Calculated properties

Compound	Space group	Case	Functional	Remark	E_f [eV per atom]
Sc3PtGa5	P-62m	-	PBEsol	-	-0.83
CrRhAu	P4/nmm	-	MACE-MPA-0 (machine-learned potential)	not the ground state	0.08
CdSiSbAs	I212121	-	r2SCAN	-	-0.07
Mn3S2Te	P63mc	-	SevenNet-l3i5 (machine-learned potential)	-	-0.37
FeCdGa5	Ama2	-	r2SCAN	doubtful: it includes the strain energy of another functional's geometry	0.12
TaCo5	P-62m	-	r2SCAN	-	0.04
Si4H8N2S2	C2/c	-	r²SCAN+rVV10	-	-0.22
PbGaCa	P63/mmc	-	OFR2	-	-0.46
Ag3AsS4	Pmn21	-	HSE06	-	-0.17
Ge2Si	I4/mmm	-	AM05	doubtful: it includes the strain energy of another functional's geometry	0.33
ordered Sc0.4In0.2Ga0.4N	P-1	P-1 configuration, 56% heteroatomic pairs	GAM	doubtful: it includes the strain energy of another functional's geometry	-0.18
Cs3Ag3As2	R-3m	-	r2SCAN	-	-0.45